Simulation summary

Crystal	Symmetry	Method	Formation energy [eV/atom]
La2RhSi3	Fmmm, orthorhombic	r²SCAN	-0.98
Ni2Rh4Zn	C2/m	r²SCAN	-0.07
Sc(NO3)2(OH)·3H2O	P-1, triclinic	r²SCAN+rVV10	-1.19
CsMnCl3·2H2O	Pcca	r²SCAN+U	-1.49